DFT results

Cd3ZnO4 (No. 31), O-site F (F_O); the study of a defect (r²SCAN+rVV10, against HSE06's band edges); mid-gap defect formation energy in the most favourable chemical-potential limit: -1.25 eV
AgBiNiTeO6 (No. 7); r²SCANh; theoretical band gap: 3.07 eV
TaO(AsO4) (No. 9); r²SCAN+D4; net spin moment: 0.00 μB/atom
CuMnAsO4 (No. 63); r²SCAN+U; net spin moment: 0.00 μB/atom
CoIr3Ga4 (No. 229); r²SCAN (remark: the magnetic order is undecided); maximum atomic magnetic moment μ_max: 1.24 μ_B; magnetic polarization J: 0.07 T; spin polarization ratio at the Fermi energy (absolute value): 30 %; min(E_non-FM) − EFM: 2 meV per magnetic atom
lead pyrotantalate (No. 46); r²SCAN+rVV10; mass per unit volume: 9.52 g/cm3; formation energy with respect to competing phases: 25 meV/atom; energy of cohesion: 6.43 eV/atom
CsNb3Sn5 (No. 191); r²SCAN+rVV10; E_form: -0.20 eV/atom
CdSnBi2 (I-42d); HSE06 with spin-orbit coupling; HSE06 band gap reduction due to spin-orbit coupling: 0.00 eV
La15AgO24 (No. 87); r²SCAN; E_form: -3.47 eV/atom
Rh7PdZn6Te (No. 156); r²SCAN; mass per unit volume: 10.63 g/cm3; formation energy with respect to competing phases: 76 meV/atom; energy of cohesion: 3.91 eV/atom; D(EF): 0.67 per eV per atom
CrB-type YGe (Cmcm); r²SCAN; bulk modulus K: 85 GPa
SrSiP2 (No. 122); r²SCAN; E_form: -0.83 eV/atom
Sn3Ta7O20 (Cc); r²SCAN (remark: the magnetic order is undecided); net spin moment: 0.03 μB/atom
Y2Bi4O8Te (No. 139); HSE06 with spin-orbit coupling; difference between the direct and fundamental band gaps (HSE06+SOC): 0.79 eV; HSE06 band gap reduction due to spin-orbit coupling: 0.33 eV
LaPt5 (P6/mmm), (10-11) surface; RPA, on RPBE's structures; E_ads^RPA(CO): -1.82 eV
grossular (Ca3Al2Si3O12); r²SCAN; net spin moment: 0.00 μB/atom
scheelite-type hafnium germanate; r²SCAN; self-trapping energy EST for electrons: 0.56 eV; energy of the self-trapped electron level below the conduction band edge: 2.02 eV; electron self-trapping energy at a metal or metalloid site: 0.56 eV
Hf2Ti9SbO24 (No. 3); HSEsol; mass per unit volume: 5.71 g/cm3; formation energy with respect to competing phases: 49 meV/atom
gallium orthotantalate (No. 18); r²SCAN; mass per unit volume: 8.11 g/cm3; energy of cohesion: 6.33 eV/atom
CsNi8Cu12Te4 (No. 123); r²SCAN+rVV10; mass per unit volume: 7.42 g/cm3; formation energy with respect to competing phases: 44 meV/atom; energy of cohesion: 4.08 eV/atom; D(EF): 0.38 per eV per atom
TlBaSnTaO6 (No. 216); HSE06; net spin moment: 0.00 μB/atom
K3SbSe3 (301) surface (No. 198); r²SCAN+rVV10; surface formation energy: 0.35 J m⁻²
AgAlTeS (No. 24); r²SCAN+rVV10; net spin moment: 0.00 μB/atom
Sr5Sn2O9 (P42/mnm); r²SCAN; mass per unit volume: 5.51 g/cm3; formation energy with respect to competing phases: 22 meV/atom; energy of cohesion: 5.23 eV/atom